PNO2F6 [C2/m] (at 1 GPa) was studied in HSE06+D3, where its computed smallest direct gap equals 5.864 eV. Within HSE, rubidium lead trichloride [R-3c] is found to have a computed smallest direct gap of 3.349 eV. Within HSE, KRb3Li4Te4 [I4mm] ((001) in-plane biaxial strain of -1.5%, no out-of-plane cell relaxation) is found to have a computed smallest direct gap of 3.223 eV, an energy relative to the unstrained cell of 2.216 meV/atom and a mean in-plane stress, positive in tension of -0.763 GPa. Within HSE, NaCaLaBr6 [P3] is found to have a computed smallest direct gap of 5.114 eV. Mg2ZnP2 [Ibam] was studied in HSE, where its computed smallest direct gap equals 0.483 eV. Y2NOCl [P3m1] was studied in PBEsol+U, where its computed smallest direct gap equals 2.877 eV. BiNS2F6 [Cmmm] was studied in evGW0@r2SCAN, where its computed smallest direct gap equals 5.611 eV. Within WC, InAl5P2Sb4 [Cm] is found to have a computed smallest direct gap of 0.296 eV. Sr2Bi2O2Se3 [C2/m] was studied in r2SCAN0, where its computed smallest direct gap equals 2.649 eV. Within DD-RSH-CAM, Ta2SnO6 [C2/c] (biaxially strained by -1.5% in the (010) plane) is found to have a computed smallest direct gap of 3.520 eV. Ba2MnZnO2SeS [P3m1] (spins alternating (0001) planes) was studied in HSE, where its computed smallest direct gap equals 1.913 eV and its largest spin moment on one atom equals 4.458 μB. MgAl2O4 spinel [Fd-3m] (+1.5% uniaxial strain along [111], other dimensions held) was studied in WC, where its computed smallest direct gap equals 5.131 eV. yttrium oxyiodide [R-3m] (biaxially strained by -1.2% in the (0001) plane) was studied in v2-sregTM, where its computed smallest direct gap equals 2.298 eV. ZrTiSnS6 [R3] (+1% biaxial strain in the (0001) plane) was studied in HSE06+D3, where its computed smallest direct gap equals 1.773 eV, its energy relative to the unstrained cell equals 1.824 meV/atom and its mean in-plane stress, positive in tension equals 1.507 GPa. Within HSE, GaAl7P2As6 [Pm] (+1% biaxial strain in the (100) plane) is found to have a computed smallest direct gap of 2.022 eV, an energy relative to the unstrained cell of 1.828 meV/atom and a mean in-plane stress, positive in tension of 1.428 GPa. MgZn2F6 [P-31m] was studied in DD-r2SCANH, where its computed smallest direct gap equals 10.66 eV.